When RbBeCl3 (space group Cmc2_1, No. 36) is calculated with PBEsol (remark: without LO-TO splitting), the top zone-centre optical mode is 628 1/cm. When a neutral selenium-on-lead antisite defect (site 5 of 5) in Pb4Se3Te (space group C2/m, No. 12) (32-atom supercell, referenced to the pure elements) is calculated with r²SCAN, the ΔE_f is 2.03 eV. When phosphorus substituting for nitrogen (site 2 of 3) in Ba2VN3 (space group Cmce, No. 64) (1 out of 12) is calculated with PBEsol, the substitutional energy is 0.87 eV. When La4PdPt3P2As2O4 (space group Fmm2, No. 42) is calculated with r²SCAN, the density ρ is 8.597 g cm⁻³, the mean distance to the closest neighbouring atom is 2.404 Å, the lattice parameter a is 8.438 Å, the b is 8.465 Å, the c-axis length is 16.48 Å and the average nearest-neighbor distance around Pd (CN = 4) is 2.474 Å. We ran HISS on KLiCu2Cl4 (010) (space group I222, No. 23) (t_film = 11.0 Å) and found that its ionisation energy is 7.29 eV. We ran HSE03 on SrBe2PAs (100) (space group I4mm, No. 107) (t_film = 7.4 Å) (remark: doubtful: the cells may differ in a second way, such as a distortion that only some of them made, so their differences needn't come from the stated change) and found that its ionisation energy is 4.67 eV. We ran TASK on Rb2ReI6 (111) (space group Fm-3m, No. 225) (t_film = 19.4 Å) (remark: not the ground state) and found that its largest atomic spin magnetic moment is 2.853 μB. We ran HSEsol+SOC on barium aluminum sulfide (100) (space group I422, No. 97) (t_film = 11.5 Å) and found that its E_vac − E_CBM is 2.47 eV. When indium substituting for platinum in moncheite (platinum ditelluride) (1 out of 9) is calculated with r²SCAN+rVV10 (remark: doubtful: it relaxed to a cell whose proportions differ from the given one's by over 8%), the density of states within about 0.4 eV of the Fermi energy is 0.381 states/eV per atom. We ran r²SCAN on Mo substituting for Sn in Au5Sn (space group R32) (1 in 4) and found that its substitutional energy is 1.74 eV. We ran DD-RSH-CAM on a neutral iodine vacancy (site 1 of 3) in Rb2CoI4 (space group P2_1/m, No. 11) (28-atom supercell) and found that its calculated HOMO-LUMO gap is 4.050 eV, its net spin magnetic moment per cell is 11 μB and its largest atomic spin magnetic moment is 2.782 μB. We ran TASK on Mg5Au3 (101) (space group I4/mcm, No. 140) (t_film = 11.9 Å) and found that its vacuum work function is 3.50 eV. We ran PBEsol on a neutral tungsten vacancy in ScWF6 (space group Fm-3m, No. 225) (32-atom supercell, referenced to the pure elements) and found that its ΔE_f is -1.19 eV. When Mn4Co6SiGe (space group Amm2) is calculated with TASK, the net magnetization is 1.66 μ_B/atom. We ran SCAN+rVV10 on a neutral iodine vacancy (site 3 of 3) in Mg2BrI3 (space group Pm, No. 6) (24-atom supercell) and found that its net spin magnetic moment per cell is 0.999 μB and its largest atomic spin magnetic moment is 0.039 μB. We ran AK13 on a neutral tin-on-selenium antisite defect (site 5 of 5) in Zr2Sn2S3Se5 (space group P3m1, No. 156) (36-atom supercell) and found that its calculated HOMO-LUMO gap is 0.000 eV.